PBE+D3(BJ) run on MoSeTe [P6₃mc] (remark: without LO-TO splitting) finished: highest optical phonon frequency at Γ = 322 cm^-1
MACE-MPA-0 (machine-learned potential) run on TaSiC2 [R3m], (11-20) surface, 4.8 Å film finished: surface energy γ = 1.77 J m-2
PET-MAD-S 1.6 (machine-learned potential) run on ordered PbSe₀.₆Te₀.₄ [C2/m] finished: atomic volume = 31.8 Å³/atom
GGA-PBEsol run on ZrVN2 [P-3m1], under -4.5% of biaxial strain in the (0001) plane (on the ordered crystal's own axes) finished: a-axis length = 2.804 Å, length of lattice vector c = 5.671 Å
MACE-MPA-0 (machine-learned potential) run on Ba₂WTeO₈ [I4̄] finished: atomic volume = 17.7 Å³/atom
GGA-PBEsol run on Ge7Si3 [Cm], neutral Ge vacancy (site 1 of 7), 30-atom cell, Ge-rich finished: E_f = 2.14 eV
PBE+D3 run on α-quartz SiO₂, neutral interstitial Li (Liᵢ), 27-atom cell, O-rich (remark: doubtful: it includes the strain energy of another functional's geometry) finished: E_f = 1.42 eV
r²SCAN run on Na₂AuSn [F4̄3m], neutral interstitial O (Oᵢ), 32-atom cell, from the pure elements (remark: doubtful: it includes the strain energy of another functional's geometry) finished: E_f = -1.90 eV
MACE-MPA-0 (machine-learned potential) run on VCrH [Cm], (010)-oriented surface, 4.3 Å film finished: surface energy γ = 2.74 J m-2
PBE+D2 run on 2H-SnS₂, 2D form, 1 layer finished: ionization potential = 6.75 eV; vs measured: SnS2 (P-3m1): ionisation energy 6.54 eV
r²SCAN run on rock-salt CsF [Fm-3m] finished: a-axis length = 6.014 Å; vs measured: a = 6.02 Å (NaCl structure, 293 K)
GGA-PBEsol run on VGe2Sb [R3m], (11-20) surface, 3.6 Å film finished: ionization potential = 4.77 eV
RPBE run on rutile TiO₂, (100)-oriented surface, 4.6 Å film (remark: doubtful: it includes the strain energy of another functional's geometry) finished: surface energy γ = 0.30 J m-2; vs measured: TiO2 (rutile, P42/mnm): mean surface energy 2.2 J/m² (calorimetry)
r2SCAN+rVV10 run on Sb₂SSeTe [P2₁/m], 2D form, 1 layer finished: ionization potential = 5.26 eV
GGA-PBEsol run on MgZnSn₆O₈, 2D form finished: ΔE_mix vs. isostructural 2D MgSn₃O₄ and 2D ZnSn₃O₄ = 0.297 meV/atom
GGA-PBEsol run on Na₂Li₂ScNbN₄ [Pm] finished: average bond length from Li to its 7 closest atoms = 2.378 Å, average bond length from Na to its 7 closest atoms = 2.607 Å